First-principles data

At the r2SCAN+rVV10 level, monoclinic SnCl$_{4}$·5H$_{2}$O (space group C2/c, No. 15) shows an electron effective mass along an axis tilted 6 degrees from [10−1] of 0.53 m₀, an effective mass of electrons along the crystallographic b axis of 1.2 m₀ and an electron effective mass along a direction 23° from the reciprocal axis c* of 1.2 m₀.
At the r2SCAN+rVV10 level, triclinic TlHg$_{2}$PdBr$_{8}$ (space group P-1, No. 2) shows a m$_{e}$* at 3° from c of 1.2 m₀, an electron effective mass along an axis tilted 12 degrees from [110] of 7.8 m₀ and an electron effective mass along an axis tilted 20 degrees from [1−10] of 19 m₀.